Task: estimate the r2SCAN result for Sr6GeN2 (C2/m).
Answer: calculated bandgap energy 0.00 eV

Task: estimate the r2SCAN result for Pb2Ti3O8 (C2/m).
Answer: formation energy from the elements -2.71 eV atom⁻¹

Task: estimate the LDA result for ScFe2CP (Cmcm).
Answer: N(E) within ~0.4 eV of E_F 0.610 states/eV per atom

Q: What does HISS+SOC give for the (010) surface of In4GaP4Sb (Imm2) (6.3 Å film)?
A: The calculated minimum direct band gap is 1.023 eV.